Q: What does DFT (LDA) give for the (010) surface plane of orthorhombic HfZrTiN3 (Imm2) (4.5 Å slab)?
A: The electron work function is 2.5 eV.